Formula  Space group  System  Functional  Remark  Result
RbNiInCl6  P312  (11-20) surface, 6.3 Å film  r2SCAN+rVV10  -  ionization potential (IP) 7.15 eV
Ge7Si  P-4m2, no. 115  -  r2SCAN  -  calculated widest gap in the density of states around E_F 0.486 eV; calculated gap between the highest occupied and lowest unoccupied levels 0.486 eV
BaMgAuZn  R3m, no. 160  -  HSE12s+SOC  -  DOS within ~0.2 eV of E_F 0.464 states/eV per atom; average band velocity magnitude at E_F 6.516 10⁵ m/s
Fe5Ag3PtNi  Pmm2  -  r2SCAN  doubtful: it includes the strain energy of another functional's geometry  Fe5Pt4Ni–Fe5Ag4Ni mixing energy (Pmmm endmembers as reference) -6.370 meV/atom
Rb2LiAlH6  P-3m1, no. 164  neutral F in an interstitial position, 60-atom cell, from the pure elements  r2SCAN  -  energy of formation -3.35 eV
YAgS2  P3m1, no. 156  (11-20) facet, 6.0 Å film  PBEsol  -  surface energy 0.70 J/m²
Ga4NP2As  P-4m2, no. 115  neutral antisite Ga on the As sublattice, 32-atom cell, from the pure elements  SevenNet-l3i5+D3(BJ) (machine-learned potential)  -  energy of formation 1.09 eV
Ni2ZnAl2  P4/mbm, no. 127  neutral antisite Ni on the Zn sublattice, 30-atom cell  BLYP  -  DOS within ~0.4 eV of E_F 0.312 states/eV per atom
Ra2YMoO6  Fm-3m, no. 225  neutral antisite Y on the Ra sublattice, 30-atom cell  PBEsol  -  DOS within ~0.4 eV of E_F 0.434 states/eV per atom
B1 InAs  -  substitutional Ir on the In site, 1 in 16  PBEsol  -  DOS within ~0.4 eV of E_F 0.490 states/eV per atom
V4NiGa  Cmmm, no. 65  -  r2SCAN+rVV10  -  calculated bandgap energy 0.00 eV
MgLa2PtO6  P21/c  -  MACE-MPA-0 (machine-learned potential)  without LO-TO splitting  ω_max(Γ) 604 1/cm
SnGe12Si3  Pm, no. 6  neutral vacant Si site (site 3 of 3), 32-atom cell  r2SCAN  -  calculated gap between the highest occupied and lowest unoccupied levels 0.000 eV
MgTaGe  -  (001) slab, about 14 Å thick (on the ordered crystal's own axes), with Cd for the outermost Mg  r2SCAN  -  DOS within ~0.2 eV of E_F 0.543 states/eV per atom
CaCu2Zn2  I4/mmm, no. 139  (100) facet, 4.1 Å film  BLYP  doubtful: it includes the strain energy of another functional's geometry  surface energy 0.89 J/m²
Ba2CaSeO6  Fm-3m, no. 225  -  HISS+SOC  -  calculated direct band gap 5.436 eV